First-principles data

| Compound | Symmetry | Case | Theory | Remark | Result |
|---|---|---|---|---|---|
| Cd<sub>3</sub>S<sub>2</sub>Te<sub>3</sub>Zn<sub>2</sub> (11-20) surface | R3m | 6.4 Å thick | DFT-HSE06 | - | surface energy 0.21 J/m2 |
| Ba2HgPSb | P21/m | - | DFT-PBEsol | without LO-TO splitting | top optical phonon 306 cm-1 |
| Ag<sub>3</sub>PtZn<sub>4</sub> | - | (110) film, thickness ~8 Å, In replacing the outermost Ag atoms | DFT-r2SCAN | - | work function 4.33 eV |
| BaCoO<sub>8</sub>S<sub>2</sub> | C2/m | - | DFT-r2SCAN | - | reflectance at 589 nm 6.782 %; refractive index at 589 nm 1.704; extinction coefficient at 589 nm 0.017; refractive index at 193 nm 1.862; extinction coefficient at 193 nm 0.036 |
| BiCu<sub>2</sub>O<sub>4</sub> | C2/c | Sb-for-Bi substitution, on 1 of 4 sublattice sites | SCAN+rVV10 | doubtful: it includes the strain energy of another functional's geometry | substitution energy -1.01 eV |
| Mg<sub>2</sub>RhZr | F-43m | neutral vacant Rh site, 32-atom host supercell | SCAN | - | density of states within about 0.4 eV of the Fermi level 0.748 states/eV per atom |
| BRh<sub>2</sub> | - | (001) film, thickness t ≈ 8 Å | DFT-PBEsol | - | density of states within about 0.2 eV of the Fermi level 1.056 states/eV per atom |
| Pt<sub>2</sub>Rh<sub>5</sub> (100) surface | I4/mmm | 6.7 Å thick | DFT-PBEsol | - | work function 4.85 eV |
| B<sub>5</sub>N<sub>3</sub>P<sub>2</sub> | Imm2 | neutral vacant B site (next to 3 N), 70-atom host supercell | DFT (LDA) | - | net spin moment of the cell 1 μB; largest spin moment on one atom 0.502 μB |
| HfB | Cmcm | (001) surface, 9.6 Å film | DFT-r2SCAN | - | surface energy 2.86 J/m2 |
| Al<sub>2</sub>B<sub>2</sub>GaN<sub>5</sub> | Imm2 | - | DFT-r2SCAN | - | mean electron mass 0.42 m_e |
| Al<sub>2</sub>IrMg<sub>4</sub>Pt | P-6m2 | Pd-for-Pt substitution, on 1 of 4 sublattice sites | HSE12 | - | density of states within about 0.4 eV of the Fermi level 0.378 states/eV per atom |
| CoIrPt<sub>2</sub>Si<sub>2</sub> | P-4m2 | - | HSE12 | - | calculated band gap 0.00 eV |
| Au<sub>4</sub>In<sub>4</sub>Se<sub>5</sub>Te<sub>3</sub> | P1 | - | DFT (LDA) | - | calculated band gap 1.18 eV |
| Hg<sub>3</sub>Se<sub>2</sub>Te<sub>4</sub>Zn<sub>3</sub> | Pmm2 | - | B3LYP | - | calculated widest gap near the Fermi level 0.823 eV; calculated gap between filled and empty levels 0.823 eV |
| Pt<sub>2</sub>S<sub>5</sub>Se<sub>3</sub>Sn<sub>2</sub> | Pm | neutral vacant S site (site 5 of 5), 24-atom host supercell | GW (G0W0 from r²SCAN) | - | calculated gap between filled and empty levels 0.766 eV |